r2SCAN on HSE06 geometries gives the fluorine-niobium pair (F_{i}–Nb_{Hf}) in baddeleyite-type HfO2 (charge -1, spin 1/2, about C1 symmetry, nucleus: O with 2 Hf at 2.04 to 2.05 Å and 1 Nb at 2.09 Å, 2.09 Å from the atom with the most spin) (remark: in a test radical the isotropic part was over 25% off the all-electron value) an isotropic hyperfine interaction with the oxygen-17 nucleus of -1.84 MHz and a uniaxial hyperfine constant b of the oxygen-17 nucleus (A∥ = a + 2b) of -3.54 MHz.